| compound | symmetry | system | method | result |
|---|---|---|---|---|
| Sn3Te2Se | P-3m1 | (0001) surface plane | r²SCAN+rVV10 | surface energy σ 0.37 J m⁻² |
| ordered Hg0.75Cd0.25Se | Pmn21 | native Se interstitial | the study of a defect (r²SCAN, against HSE06's band edges) | E_form (mid-gap Fermi level, growth conditions favoring the defect) 0.59 eV; energy to form the interstitial from its elemental reservoir at a mid-gap Fermi level 0.59 eV |
| Ni2FeO4 | Fd-3m | double counting: following, kelvin: 1000 | r²SCAN+DMFT at 1000 K | magnetic-ion share of the DMFT DOS at the gap edge where that share is smaller (0 if gapless or if a wide band sets the gap) 0.00 % |
| Sr3Mn2O6 | I4/mmm | - | DFT-r2SCAN | volumetric mass density 5.31 g/cm^3; energy above the lowest-energy combination of other phases 22 meV/atom; atomization energy per atom 5.32 eV atom⁻¹ |
| Sr3Nb2O8 | R-3m | - | HSEsol | theoretical bandgap 5.79 eV |
| Zr2PdGa3 | Cm | - | DFT-r2SCAN | K_0 132 GPa |
| MgCd4Te5 | I-4m2 | - | DFT-r2SCAN | ΔH_f -0.67 eV atom⁻¹ |
| ordered InTe0.5Se0.5 | P-6m2 | - | HSE06+D3 | cell volume per atom 30.8 Å^3/atom |